Al2GaB3N6 in P31m, trigonal | DFT-r2SCAN | lattice constant a 4.961 Å | c-axis lattice parameter 4.701 Å
monoclinic Sr2SiO4, strontium-site rhenium (17-fold site), 1 in 16 | DFT-HSE06 | lattice constant a 5.682 Å | lattice parameter b 7.085 Å | c-axis lattice parameter 11.11 Å | mean shortest interatomic distance from the doping site 2.071 Å | relative change in volume per atom 0.849 %
RhIr2Te6 in C2/m, monoclinic | DFT-r2SCAN | lattice constant a 20.03 Å | lattice parameter b 4.026 Å | c-axis lattice parameter 5.413 Å
CaNiF6 in R-3, rhombohedral | DFT-HSE06 | lattice constant a 5.244 Å | c-axis lattice parameter 13.94 Å
hcp Ni in P63/mmc, hexagonal | DFT-PBEsol | lattice constant a 2.445 Å | c-axis lattice parameter 4.017 Å | volumetric mass density 9.376 g/cm3 | average nearest-neighbor distance 2.445 Å | shortest nearest-neighbor distance 2.445 Å [expt.: a = 2.5, c = 4.09 Å (α, hcp); Ni (Fm-3m): density 8.9 g/cm³ (fibre)]
LiNbO3-type ZnTiO3 in R3c, rhombohedral, zinc-site tungsten, 1 in 8 | DFT-r2SCAN | lattice constant a 5.102 Å | c-axis lattice parameter 13.80 Å | mean distance between the dopant and its 6 nearest neighbours 2.079 Å | relative change in volume per atom 0.675 %
La2Cr2C3 in C2/m, monoclinic | DFT-r2SCAN | lattice constant a 10.34 Å | lattice parameter b 3.587 Å | c-axis lattice parameter 5.914 Å
Mg2AgInS4 in I-42m, tetragonal, sulfur-site bismuth, 12.5% Bi | DFT-r2SCAN | lattice constant a 5.921 Å | c-axis lattice parameter 11.39 Å | mean distance between the dopant and its 4 nearest neighbours 2.814 Å | relative change in volume per atom 5.642 %